First-principles data

27R-SiC, (0001) in-plane biaxial strain of +1.6%, no out-of-plane cell relaxation; PBEsol; ε(0) 10.8; vs experiment: unstrained SiC (cubic): static permittivity 9.72 (298 K, from infrared)
tetragonal CuAu2Ti (No. 99); HSE06; mean density of states in a window of roughly ±0.2 eV centred on EF 0.345 states/eV per atom; spin polarization P close to the Fermi level 4.39 %; maximum local spin moment 0.943 Bohr magnetons